formula & symmetry & system & theory & remark & calculated band gap [eV] \\
\hline
L12 PtNi3 & Pm-3m & +2.4% shear strain between [110] and [001] & PBEsol+DMFT & - & 0.00 \\
Li$_{3}$NbS$_{2}$Se$_{2}$ & Cmm2 & biaxial ε$_{∥}$ = -0.8%, (100) plane & HSE06 & - & 3.44 \\
WHf$_{3}$S$_{4}$Se$_{4}$ & Cc & - & PBEsol & - & 0.00 \\
NbMnRuGa & F$\bar{4}$3m & biaxial ε$_{∥}$ = -1.5%, (001) plane & PBEsol & - & 0.00 \\
Fe$_{2}$PtNi$_{5}$ & Cmmm & biaxial ε$_{∥}$ = +1.5%, (001) plane & r²SCAN & - & 0.00 \\
TiMo$_{3}$Se$_{6}$Te$_{2}$ & Cm & - & r2SCAN+D3(BJ) & - & 0.00 \\
Cr$_{6}$GaP & Pm$\bar{3}$ & - & vdW-DF-cx & - & 0.00 \\
Ga$_{4}$NPAs$_{2}$ & P3m1 & pressurized to 2 GPa & HSE06 & - & 0.00 \\
VF$_{3}$ & Pm$\bar{3}$m & parallel spin alignment & HSE06 & doubtful: the run may have ended in a false, metastable or unconverged electronic or spin state & 1.93 \\
MgPdO$_{3}$ & P6$_{3}$/mmc & - & HSE06 & - & 3.10 \\
Na$_{2}$CrO$_{4}$ & R$\bar{3}$ & biaxial ε$_{∥}$ = -0.5%, (0001) plane & rVV10 & - & 2.90 \\
C12H12N2Te2 & P-1 & at 1 GPa & HSE06+D3(BJ) & doubtful: the cell isn't fully relaxed & 2.05 \\
Mo$_{3}$Mg & Pm$\bar{3}$n & - & r2SCAN+rVV10 & - & 0.00 \\
ZnAl4As4S & R3m & - & PBEsol & - & 1.28 \\
Co2Ni3Pd3 & P2/m & - & PBEsol & - & 0.00 \\
Gd$_{2}$CuPtAl$_{8}$Ge$_{4}$ & C2/m & - & HSEsol & - & 0.00 \\